Calculated properties

compound, symmetry, case, method, remark, result
"slab model of the orthorhombic Pca21 ZrO2 (001) surface (free-standing, 4 cation layers)", -, "polar axis c, in-plane lattice relaxed, with areas as cut, bare, faces named by its polarization as cut", r2SCAN+rVV10, "not checked against measurements; the film left that phase as it relaxed, and what it became depends on the search", ECN of cation layer 1 from the P+ surface 5.1; ECN of cation layer 2 from the P+ surface 6.2; ECN of cation layer 3 from the P+ surface 6.2; ECN of cation layer 4 from the P+ surface 5.1
"partially I-substituted Ge(111):H (one H per top Ge atom, 4.8 H nm⁻² exchanged for I)", -, "removal of one surface atom as GeI4(g), 1.25 nm² cell", RPBE//r2SCAN+rVV10, not checked against measurements; an upper bound, "removal energy of the most easily removed site found, with surface species providing any ligands 2.66 eV"
cubic diindium trioxide, -, "O_i-O_i, in its lowest form at each charge", r²SCAN, not checked against measurements, "lowest diagonal component of the elastic dipole tensor in its principal axes, for charge state -2 and a Fermi level at the valence band edge (positive if it swells the crystal) 16.0 eV; intermediate principal value of the elastic dipole tensor (positive = expansive) for charge state -2, Fermi level at the VBM 19.1 eV; largest eigenvalue of the defect force-dipole tensor at charge -2, with the Fermi level at the valence band edge (positive when the defect expands the lattice) 20.3 eV"
the gas-phase dissociation CoI(CO)⁺ → Co(CO)⁺ + I, -, -, ωB97M-V//ωB97X-D3(BJ), not checked against measurements; a ground state's spin is unsure, fragmentation energy at 0 K 1.63 eV
an O vacancy near the interface of HfO2/SiO2 on Si(110), -, "1.0 Å into the amorphous SiO2 from interface 2, the first interface of SiO2 with HfO2, at a site bonded to 2 Hf + 1 Si", HISS, one site in one model; a metastable level in HSE06; includes a wider rearrangement of the stack; the same calculation in HSE06 missed its lab check, Fermi energy relative to the Si VBM at which charge states +2 and +1 are equally stable 0.41 eV
monoclinic HfO2, P21/c, "Ca on Hf's site next to Si on Hf's site, charge -2, C1 symmetry, local vibrational mode: the highest of 2, mainly a stretch of O-Si", RPBE at r2SCAN's lattice, "its lab check passed, but had no case like this; the structure may be metastable in r2SCAN", vibrational frequency in the harmonic approximation 973 cm⁻¹
Ag2 Bi1 O3, "Pnna, No. 52", "r2SCAN structure, axes a < b < c", PBEsol, "its Fermi surface is small, so slight doping could change this greatly", ballistic conductance per unit area across the (111) plane 0.0498 ×10¹⁵ S/m²
Mo3Sb7 (trimolybdenum heptaantimonide), "Im-3m, No. 229", r2SCAN structure, HSE06 + Boltzmann transport with a constant mean free path, not checked against measurements, "Δρ⊥/ρ0 (orbital, averaged over three axes, Bλ = 100 T·nm) 1.9 %; Δρ⊥/ρ0 (orbital, averaged over three axes, Bλ = 1000 T·nm) 49 %; orbital Δρ/ρ (B ∥ I, three-axis average, Bℓ = 100 T nm) 1.2 %; orbital Δρ/ρ (B ∥ I, three-axis average, Bℓ = 1000 T nm) 22 %"
a-SiO2 (4.1 OH/nm²), -, "reaction [C2H3O2]* + Hf(MeCp)2Me(OMe) → Me* + [C2H3O2]Hf(MeCp)2(OMe) (Hf(MeCp)2Me(OMe) = methoxo(methyl)bis(methylcyclopentadienyl)hafnium) at a full inhibitor layer of acetic acid (bound by AcOH + OH* → C2H3O2* + H2O; 3.4 per nm²), less one molecule per cell,, 1.45 nm² cell, gas at 10 Pa", transition-state theory on optB88-vdW//r2SCAN+rVV10, not checked against measurements; an unconfirmed saddle; one patch of a glass that a learned potential made; the slab has a lower form; with estimated vibrations, decadic logarithm of the rate coefficient in s⁻¹ for reaction out of the adsorbed state at 250 °C -7.2
an isolated pair of neutral He and Se atoms, -, "lowest electronic state found, head-on collision, by centre-of-mass energy", scalar-relativistic MP2, not checked against measurements, r_min at 1 eV 1.924 angstrom; r_min at 3 eV 1.345 angstrom; r_min at 10 eV 1.034 angstrom; r_min at 30 eV 0.817 angstrom; r_min at 100 eV 0.592 angstrom; r_min at 300 eV 0.3942 angstrom
"slab model of the orthorhombic Pca21 Hf0.5Zr0.5O2 (111) surface (free-standing, 4 cation layers)", -, "polar axis c, Hf and Zr in alternate planes, 1×2 cell, with 1 × (O²⁻ added on the positive face and O²⁻ taken off on the negative face) per 91 Å² cell", r2SCAN on r2SCAN+rVV10 geometries, not checked against measurements, "E_surf (mean of both faces) 1.35 J/m²; relative energy ΔE referenced to monoclinic P21/c bulk 534.6 meV per cation; parent-crystal ΔE vs. bulk monoclinic (P21/c) 54.6 meV per cation; reaction energy per pair of charges placed on the surfaces, relative to the clean slab (negative if favourable) -0.326 eV; electron potential energy in vacuum outside the positive polar surface minus that outside the negative one 0.18 eV"
clean (110) surface of NiAl, -, "surface Al atom (bonded to 6 Ni and 4 Al, and to C of the adsorbate; level with the adsorbate-free surface's top heavy atom) beside reacted CF (split into C (on Al and Ni) and F (on Al)), coverage 1.08 per nm²", RPBE ΔSCF on r2SCAN+rVV10 geometries, "its lab check passed, but had no case like this; other products may be lower", Al 2p3/2 binding energy shift relative to the substrate peak 0.15 eV
AsH3 + bare rutile TiO2(110) system, -, "coverage 0.87 per nm², intact", HSE06-D3//r2SCAN+rVV10, not checked against measurements; depends on the slab's thickness, "energy of adsorption, negative when adsorption is favorable -0.86 eV"
GaN (gallium mononitride), -, "F_i defect, charge 0, spin 1/2, about Cs symmetry, nucleus: N with 3 Ga at 1.88 to 1.95 Å and 1 F at 2.14 Å, with the most spin", HSE06, this charge is never the stable one, ¹⁴N isotropic hyperfine coupling constant 32.2 MHz; ¹⁴N anisotropic hyperfine constant b (A∥ = a + 2b) 39.0 MHz; ¹⁴N NQCC 4.01 MHz; EFG asymmetry parameter η 0.02; site spin magnetisation (Voronoi-cell integration) 0.802 electrons; s-orbital spin population in the atom's PAW sphere 0.022 electrons
AlN (aluminium nitride), -, "C_Al defect, charge +1, no free-carrier scattering, averaged over directions", r2SCAN + T-matrix and Boltzmann transport, this method missed its lab check on dopants that give free carriers; the defect's scattering is probably a little low, lattice thermal conductivity at room temperature for a defect concentration of 1 × 10¹⁷ cm⁻³ 344 W m⁻¹ K⁻¹; κL at room temperature with 1 × 10¹⁸ defects/cm³ 343 W m⁻¹ K⁻¹; phonon contribution to the thermal conductivity at room temperature with 1 × 10¹⁹ defects per cm³ 327 W m⁻¹ K⁻¹; phonon thermal conductivity at room temperature and a defect density of 1 × 10²⁰ cm⁻³ 245 W m⁻¹ K⁻¹; phononic thermal conductivity at room temperature with 1 × 10²¹ defects per cubic centimetre 123 W m⁻¹ K⁻¹
Ba3Hf2O7 in the Ruddlesden-Popper structure, -, "(001) film at +2% biaxial strain, space group I4/mmm, the ideal Ruddlesden-Popper cell's axes a ≤ b", PBEsol on r2SCAN+rVV10 geometries, this method missed its lab check; functionals give different space groups, a-axis high-frequency permittivity ε∞ 4.48; optical dielectric constant along the b axis 4.48; ε∞ along c 4.58